DFT results

compound; symmetry; theory; remark; energy of mixing from Sr3TiAl2O9 and Ba3TiAl2O9 in the P-3m1 structure [meV/atom]
BaSr2TiAl2O9; #164; MS2; doubtful: it includes the strain energy of another functional's geometry; 7.231